{"formula": "ordered PbZr0.5Ti0.5O3", "sg": "Pmm2", "case": "(010) plane strained biaxially by +1%", "xc": "DFT (PBE)", "E(ε) − E(0) [meV per atom]": 0.992, "average of the two in-plane principal stresses (tension taken as positive) [GPa]": 1.288}